Computed values

crystal, symmetry, system, method, remark, result
α-quartz SiO2, P3221, "F on O's site next to interstitial H, net spin 1 μB at charge -1 and 0 μB at charge -2", HISS, "it has rearranged away from the named sites; one charge is never the lowest (negative U); the pair isn't bound at some charges; one vibration describes it poorly; such barriers missed their lab check, and real ones can be far lower", "classical electron capture barrier at charge -1 from the configuration coordinate diagram 0.02 eV; non-radiative electron-capture barrier by Marcus theory, starting from charge state -1 0.00 eV"
monoclinic hafnia, -, "Ca_{Hf}-C_{O} complex, charge -1, spin 1/2, on the O site with 3 Hf at a mean 2.08 Å, about C1 symmetry, nucleus: O with 3 Hf at 2.05 to 2.09 Å, 2.76 Å from the atom with the most spin", PBEsol on HSE06 geometries, "the sign means little, as η is near 1", ¹⁷O quadrupole coupling constant -0.67 MHz